Computed values

[DD-RSH-CAM] HfZrO4 in P-1, silver at the hafnium position, alloy with ordered site occupancies: nearest-neighbor Ag-O distance (charge state -3) = 2.26 Å, off-center distance of the Ag dopant, charge state -3 = 0.11 Å
[DFT-HSE06] tetragonal HfO2, silver at the hafnium position: nearest-neighbor Ag-O distance (charge state -4) = 2.38 Å, off-center distance of the Ag dopant, charge state -4 = 0.01 Å
[DFT-HSE06] low quartz (SiO2), silver at the silicon position: nearest-neighbor Ag-O distance (charge state +3) = 1.90 Å, off-center distance of the Ag dopant, charge state +3 = 1.91 Å
[DD-RSH-CAM] MgAl2O4 spinel in Fd-3m, Ag on Al's site (remark: this charge state isn't settled): nearest-neighbor Ag-O distance (charge state -1) = 2.12 Å, off-center distance of the Ag dopant, charge state -1 = 0.00 Å, nearest-neighbor Ag-O distance (charge state -2) = 2.29 Å, off-center distance of the Ag dopant, charge state -2 = 0.03 Å
[DFT-HSE06] Dy2O3 in Ia-3, interstitial Ag (remark: the guest may have taken a host atom's site): nearest-neighbor Ag-O distance (charge state -1) = 2.23 Å